DFT results

When the Al$_2$O$_3$–crystalline Zr interface, interfacial oxygen 2 nm⁻² is calculated with r2SCAN with HSE06 band edges (remark: a learned potential made the glass; doubtful), the hole barrier is 4.754 eV. When the SiO$_2$–Ag$_3$W interface is calculated with r2SCAN with HSE06 band edges (remark: a learned potential made the glass; doubtful), the hole barrier is 5.283 eV. We ran r2SCAN with HSE06 band edges on Co3Ta on amorphous HfO2 (remark: a learned potential made the glass; doubtful) and found that its hole barrier is 3.842 eV. When a film of MoSi$_2$(001) on PbS(100) is calculated with r2SCAN+rVV10 with HSE06 band edges (remark: this method failed a lab check: a barrier's change between two metals on one substrate), the hole barrier is 0.26 eV.